Simulation summary

According to a search for hops corrected in HSE06 (with a learned potential, which alone relaxed some or all structures), scheelite-type SrMoO4 in I41/a (ion: H, by: interstitial, directions: 1) has a migration barrier for interstitial H along the easiest path, by HSE06 of 0.346 eV.